{"compound": "RhSi", "space_group": "Pnma", "system": "isolated 0.64 nm thick (001) slab, atomic layers: 8, termination: Si on Rh (both surfaces), as-cut outer layer spacing: 0.93 Å", "method": "RPBE on rescaled r²SCAN geometries", "N(EF) [states/(eV atom)]": 0.494}
{"compound": "S on O's site in free-standing monolayer SnO", "method": "HSE06", "remark": "a further charge may be stable; a charge is only barely stable", "stable charge state at midgap Fermi level [e]": 0.00, "upper limit of the stable charge-state range [e]": 1, "q_min (stable charge states) [e]": -2}
{"compound": "Cu3Au-type NbIr3", "system": "r2SCAN-relaxed structure", "method": "PBEsol + Boltzmann transport with a constant mean free path", "remark": "the same calculation in r2SCAN missed its lab check", "ordinary low-field Hall coefficient RH at 295 K (negative for electrons) [×10⁻¹⁰ m³/C]": 1.03}
{"compound": "H2O2 adsorbed on fluorinated monoclinic HfO2(-111), with 18.3 F per nm²", "system": "coverage 0.76 per nm², intact", "method": "r²SCAN+rVV10", "remark": "the surface is metastable, as it has a lower form; a bond of the surface opens", "Bader net charge on the adsorbed molecule or its fragments [e]": 0.07, "vacuum level shift upon adsorption [eV]": -0.38}
{"compound": "amorphous hydrogenated silicon-rich nitride (SiN:H) with 13 atomic percent hydrogen (simulation cell Si52N56H16)", "system": "reaction Si-N + HF → Si-F + H-N of one molecule with one Si-N bond, one scissile bond of 1.85 Å selected for a low-lying transition state, with 4 N around the target Si and 3 Si around the leaving N, whose other bonds are at 110° and 131° to it", "method": "PBE0-D3(BJ) on r²SCAN+rVV10 geometries", "remark": "the glass is a bond-switching model; the molecule splits at another bond first", "computed Eg(Γ) of the product cell [eV]": 4.02}
{"compound": "Hf in place of one W atom 1.2 Å below the Si-terminated tetragonal WSi2(112) surface", "method": "BEEF-vdW on rescaled rev-vdW-DF2 geometries", "remark": "the same calculation in rev-vdW-DF2 missed its lab check on pure metals", "energy to replace one tungsten atom with hafnium using the elemental solids as reservoirs [eV]": -0.15, "ΔE_seg (this site minus the equivalent site at 5.1 Å depth) [eV]": -0.55}
{"compound": "ZrO2", "space_group": "Pca21", "system": "Ba on Zr's site", "method": "r²SCAN with HSE06 band edges + a polaron self-interaction correction", "ZPL of the conduction-band-to-defect transition (initial charge state -1) [eV]": 4.01, "relaxation energy for electron capture in charge state -1 [eV]": 1.20, "mean phonon energy ħω for electron capture at q = -1 [meV]": 68, "lower bound to the Huang-Rhys S factor for electron capture at a centre in charge state -1": 17.6, "classical barrier for nonradiative electron capture in the -1 charge state [eV]": 1.63, "PL FWHM (300 K, electron capture, initial charge -1) [eV]": 0.73}
{"compound": "gas-phase reaction Ru(PF3)5 → Ru(PF3)4 + PF3", "method": "r²SCAN-D4//PBE0-D3(BJ)", "remark": "the same calculation in ωB97M-V missed its lab check", "molar enthalpy of reaction at 298 K [kJ/mol]": 183.2}
{"compound": "Sr7Au3", "space_group": "P63mc", "system": "r2SCAN structure", "method": "r²SCAN + spin-orbit coupling + Boltzmann transport with a constant mean free path", "remark": "not checked against measurements", "transverse ordinary magnetoresistance Δρ/ρ0 (three-axis mean, B × mean free path = 100 T·nm) [%]": 4.1, "transverse ordinary magnetoresistance Δρ/ρ0 (three-axis mean, B × mean free path = 1000 T·nm) [%]": 78, "longitudinal orbital magnetoresistance Δρ/ρ at Bℓ = 100 T nm, averaged over three axes [%]": 1.5, "longitudinal orbital magnetoresistance Δρ/ρ at Bℓ = 1000 T nm, averaged over three axes [%]": 20}
{"compound": "the gas-phase reaction Al(CH3CH(CH2)CH3)2Cl → Al(CH3CH(CH2)CH3)(CH3)Cl + CH3CHCH2", "method": "PBE0-D3(BJ)", "magnitude of the imaginary frequency at the transition state [cm-1]": 449, "breaking C–C bond length in the transition state [Å]": 2.144, "d(Al–C) at the transition state for the bond being cleaved [Å]": 2.007, "TS Al···C distance (bond formation) [Å]": 2.115}
{"compound": "cyclo-CCHCHCHCH adsorbed on the Co/Si-terminated CoSi2(110) surface", "method": "optB88-vdW//rev-vdW-DF2", "remark": "the same calculation in rev-vdW-DF2 missed its lab check", "formation energy w.r.t. CH4(g) + H2(g) [eV]": 5.53}
{"compound": "atomic N adsorbed on Si(111), with one Cl on each top Si atom", "system": "coverage 0.87 per nm²", "method": "r²SCAN+rVV10", "remark": "not checked against measurements; a bond of the surface opens", "energy of adsorption, negative when adsorption is favorable [eV]": -3.96, "adsorption energy E_ads, with ½ E(N2) as the adsorbate reference [eV]": 0.83}
{"compound": "thermal ALD of MoSi2 on Si-terminated tetragonal MoSi2(112) from Mo((CH3)3CN)2(N(CH3)2)2, then Si2Cl6, then H2", "system": "doses: 10 Pa for 2 s then 100 Pa for 10 s then 100 Pa for 10 s, with 5 s purges", "method": "a mean-field microkinetic model on optB88-vdW//rev-vdW-DF2 (worse than guessing on published processes)", "remark": "this model missed its lab check; growth from the precursor alone may be false; the model has no sink for the precursor's carbon, so any that stays limits growth; some by-products' volatility is assumed; saturation is unsure, as dense layers rebuild the surface; no growth of MoSi2, with solid Si3N4 favoured; that may be false, as this functional puts deposition too far uphill", "net areal density of Mo atoms added per cycle at 100 °C [atoms/nm²]": 0.00, "net areal density of Si atoms added per cycle at 100 °C [atoms/nm²]": 0.00, "net areal density of Mo atoms added per cycle at 200 °C [atoms/nm²]": 0.00, "net areal density of Si atoms added per cycle at 200 °C [atoms/nm²]": 0.00, "net areal density of Mo atoms added per cycle at 400 °C [atoms/nm²]": 0.0054, "net areal density of Si atoms added per cycle at 400 °C [atoms/nm²]": 0.011}
{"compound": "gaseous N,N'-diisopropyl-N'',N''-dimethylguanidine (Hguan)", "system": "C atom (bonded to 3 H and N; one of 2 alike), isolated molecule", "method": "PBEsol ΔSCF on r²SCAN+rVV10 geometries", "carbon 1s ionisation energy referred to the vacuum level and calibrated against one measured line [eV]": 290.99, "C 1s core-level shift with respect to C bound to 4 H atoms in gaseous CH4 [eV]": 0.15}
{"compound": "gas-phase DI channel e⁻ + ClOF → 2e⁻ + ClO⁺ + F", "method": "r²SCAN-D4//ωB97X-D3(BJ)", "remark": "not checked against measurements", "thermochemical reaction threshold ΔE(0 K) [eV]": 12.36}
{"compound": "gas-phase dissociative electron attachment e⁻ + Ti(vinyl)Cl3 → Ti(vinyl)Cl2⁻ (rearranged) + Cl", "method": "r²SCAN-D4//ωB97X-D3(BJ)", "remark": "not checked against measurements", "thermochemical reaction threshold ΔE(0 K) [eV]": 2.87}
{"compound": "quartz (SiO2)", "space_group": "P3221", "system": "B-Mg pair (BSi–MgSi), charge -2, spin 1/2, about C1 symmetry, nucleus: Si with 4 O at 1.59 to 1.64 Å, 3.73 Å from the atom with the most spin", "method": "HSE06", "integrated spin magnetization in the atom's Voronoi volume [electrons]": 0.000}
{"compound": "the gas-phase dissociative ionization e⁻ + NHiPr → MeCH=NH⁺ + CH3 + 2 e⁻", "system": "parent molecule: isopropylaminyl radical", "method": "CCSD(T)//ωB97X-D3(BJ)", "remark": "not checked against measurements", "thermochemical reaction threshold ΔE(0 K) [eV]": 10.16}
{"compound": "β-Si3N4", "system": "Hg-on-Si substitution (HgSi), energetically preferred configuration in each charge state", "method": "HSE06", "remark": "not checked against measurements", "Ω_rel for q = -2 with EF at the valence-band maximum [Å^3]": 17.4, "relaxation volume in charge state -2 with the Fermi level at the conduction band minimum [Å^3]": 12.9, "dΔE_f/dε for (001) in-plane biaxial strain (positive in tension), q = -2, εF = 0 at the VBM [meV/%]": -396, "strain sensitivity of the defect formation energy under [100] uniaxial tensile stress, signed minimum over orientations (q = -2, Fermi level at VBM) [meV/%]": -156, "strain coefficient of the formation energy (tension positive) for uniaxial loading along [100] with free lateral relaxation, most positive over orientations, charge -2, Fermi level at EV [meV/%]": -39}
{"compound": "incoming O atom adsorbed on Ir(111) with 5.8 CO per nm² already on the surface", "system": "supercell area of 1.03 nm²", "method": "RPBE//rev-vdW-DF2", "remark": "the same calculation in rev-vdW-DF2 missed its lab check on clean surfaces", "formation energy w.r.t. H2O(g) + H2(g) [eV]": 0.97, "change in adsorption energy relative to the clean surface (positive = weaker binding) [eV]": 0.12}
{"compound": "one Y atom on free-standing monolayer 1H-NbS2 with two S vacancies, one in each face and as close as they can be", "system": "where it lands", "method": "rev-vdW-DF2", "remark": "the same calculation in r2SCAN+rVV10 missed its lab check", "vertical distance from the sheet midplane [Å]": 2.49}
{"compound": "the Σ11 (995)/(-3 -3 13)[1-10] asymmetric tilt grain boundary in fcc Cu", "method": "LAK + Landauer transport", "remark": "the same calculation in r2SCAN missed its lab check; may depend on the cell's size; the boundary changed form in its last relaxation", "areal resistance [fΩ m²]": 0.160, "average probability that an electron coming from the (995) grain is reflected [%]": 15.5, "average probability that an electron coming from the (-3 -3 13) grain is reflected [%]": 15.2, "specific Landauer conductance (per unit area) [×10¹⁵ S/m²]": 0.9577}
{"compound": "a-In-Zn-O (cation ratio In:Zn = 1:3)", "system": "Zn atom (bonded to 4 O at 1.98 to 2.11 Å), quenched, defect-free, sample ID 1", "method": "LAK on r²SCAN geometries", "remark": "such values missed their lab check; a learned potential made the glass", "⁶⁷Zn C_Q [MHz]": -21.1}
{"compound": "a-InGaZnO (In:Ga:Zn = 3:1:2)", "system": "In atom (bonded to 5 O at 2.04 to 2.24 Å), quenched, defect-free, sample ID 4", "method": "r²SCAN with semicore states", "remark": "such values missed their lab check, which had only other elements; a learned potential made the glass", "¹¹⁵In C_Q [MHz]": 362}